First-principles data

[revPBE] Ga7AlP8 (P3m1, No. 156), under biaxial strain of -3% in the (0001) plane, other dimensions fixed: average electron effective mass = 0.32 m_e
[GGA-PBE] TaO2F (P42/mmc, No. 131), 1.5 GPa (remark: doubtful): average electron effective mass = 0.56 m_e
[GGA-PBE] CdZn5O6 (Cm), +0.8% biaxial strain in the (100) plane: average electron effective mass = 0.10 m_e
[PBEsol+U] spinel CoRh2O4: average electron effective mass = 0.46 m_e
[GLLB-SC] SiO2 (Ima2, No. 46), ε_biax = +0.8% in the (001) plane: average electron effective mass = 0.66 m_e [experiment: SiO2 (amorphous): electron mass 0.5 m_e (film, tunnelling effective mass, thermally grown thin oxide, Fowler-Nordheim tunnelling)]
[GGA-PBEsol] Pb5SSe2Te2 (R3m, No. 160): average electron effective mass = 0.12 m_e
[GGA-PBEsol] SnSi7C8 (Cm, No. 8), +4.5% shear, axes [001] and [010]: average electron effective mass = 0.35 m_e
[PBE+D3(BJ)] chalcostibite CuSbS2, ε_biax = +0.8% in the (001) plane (remark: doubtful): average electron effective mass = 0.42 m_e
[GGA-PBE] Mo2SSe3, sheet, +1.5% biaxial strain in its plane: average electron effective mass = 0.46 m_e
[WC] ScInN2 (P4/nmm, No. 129): average electron effective mass = 0.31 m_e
[LDA] MgGeO2 (Cmc21): average electron effective mass = 0.39 m_e
[GFN1-xTB (tight binding)] ZrGeSi4N8 (Pm) (remark: doubtful): average electron effective mass = 3.62 m_e
[r2SCAN+rVV10] SnHgS2 (R3m, No. 160), keeping the PbHgS2 lattice: average electron effective mass = 0.27 m_e
[LDA] Na4MnSiF12 (R-3m) (remark: doubtful): average electron effective mass = 7.52 m_e
[PBE+D3(BJ)] W4S7Te (P3m1, No. 156): average electron effective mass = 0.45 m_e
[GGA-PBE] Si5GeN8 (Pm), -0.75% biaxial strain in the (001) plane: average electron effective mass = 0.47 m_e